| Compound | Space group | Case | Functional | Result |
|---|---|---|---|---|
| Pt5InGe | P4/mmm | - | HSE06 | elastic tensor component C$_{33}$ 290.8 GPa; elastic tensor component C$_{44}$ 80.17 GPa; ν$_{VRH}$ 0.344; v$_L$ (polycrystal) 4.270 km/s; v$_t$ (polycrystal) 2.080 km/s; θ$_D$ from the mean sound velocity 274.6 K |
| lutetium scandium zinc nitride (LuSc$_2$ZnN) | No. 123 | - | HISS | elastic tensor component C$_{33}$ 242.4 GPa; elastic tensor component C$_{44}$ 93.03 GPa; ν$_{VRH}$ 0.174; v$_L$ (polycrystal) 6.069 km/s; v$_t$ (polycrystal) 3.813 km/s; θ$_D$ from the mean sound velocity 478.1 K |
| hafnium aluminum nitride (HfAlN) | No. 129 | - | HSE06 | elastic tensor component C$_{33}$ 144.8 GPa; elastic tensor component C$_{44}$ 80.53 GPa; ν$_{VRH}$ 0.208; v$_L$ (polycrystal) 5.461 km/s; v$_t$ (polycrystal) 3.316 km/s; θ$_D$ from the mean sound velocity 458.7 K |
| Au2AgSn4 | R-3m | - | PBEsol | elastic tensor component C$_{33}$ 119.7 GPa; elastic tensor component C$_{44}$ 19.77 GPa; ν$_{VRH}$ 0.406; v$_L$ (polycrystal) 3.209 km/s; v$_t$ (polycrystal) 1.278 km/s; θ$_D$ from the mean sound velocity 150.5 K |
| InAl$_3$SbAs$_3$ | No. 156 | keeping the GaAl$_3$SbAs$_3$ lattice | PBEsol | elastic tensor component C$_{33}$ 146.5 GPa; elastic tensor component C$_{44}$ 24.07 GPa; ν$_{VRH}$ 0.325; v$_L$ (polycrystal) 5.068 km/s; v$_t$ (polycrystal) 2.580 km/s; θ$_D$ from the mean sound velocity 296.7 K |
| RbK4CuAs2 | R-3m | - | r²SCAN | elastic tensor component C$_{33}$ 49.04 GPa; elastic tensor component C$_{44}$ 2.37 GPa; ν$_{VRH}$ 0.341; v$_L$ (polycrystal) 3.168 km/s; v$_t$ (polycrystal) 1.557 km/s; θ$_D$ from the mean sound velocity 165.0 K |
| hafnium zirconium sulfide (HfZr$_5$S$_6$) | No. 189 | - | PBEsol | elastic tensor component C$_{33}$ 231.1 GPa; elastic tensor component C$_{44}$ 82.11 GPa; ν$_{VRH}$ 0.316; v$_L$ (polycrystal) 5.811 km/s; v$_t$ (polycrystal) 3.014 km/s; θ$_D$ from the mean sound velocity 375.6 K |
| lutetium carbide (Lu$_3$C$_2$) | No. 164 | keeping the Sc$_3$C$_2$ lattice | r²SCAN | elastic tensor component C$_{33}$ 156.3 GPa; elastic tensor component C$_{44}$ 20.69 GPa; ν$_{VRH}$ 0.316; v$_L$ (polycrystal) 3.937 km/s; v$_t$ (polycrystal) 2.043 km/s; θ$_D$ from the mean sound velocity 266.6 K |
| NiAgCu$_2$Al$_6$ intermetallic | No. 156 | - | r²SCAN | elastic tensor component C$_{33}$ 259.4 GPa; elastic tensor component C$_{44}$ 60.53 GPa; ν$_{VRH}$ 0.266; v$_L$ (polycrystal) 6.411 km/s; v$_t$ (polycrystal) 3.618 km/s; θ$_D$ from the mean sound velocity 486.1 K |
| COSe | No. 160 | keeping the COS lattice | HSE06+D3(BJ) | elastic tensor component C$_{33}$ 50.56 GPa; elastic tensor component C$_{44}$ 3.25 GPa; ν$_{VRH}$ 0.273 |
| barium cadmium oxide (Ba$_2$CdO$_3$) | No. 139 | keeping the Sr$_2$CdO$_3$ lattice | PBEsol | elastic tensor component C$_{33}$ 272.5 GPa; elastic tensor component C$_{44}$ 5.74 GPa; ν$_{VRH}$ 0.413 |
| Zr2Ni4ZnAl | P-3m1 | - | PBEsol | elastic tensor component C$_{33}$ 248.5 GPa; elastic tensor component C$_{44}$ 56.34 GPa; ν$_{VRH}$ 0.335; v$_L$ (polycrystal) 5.684 km/s; v$_t$ (polycrystal) 2.829 km/s; θ$_D$ from the mean sound velocity 390.9 K |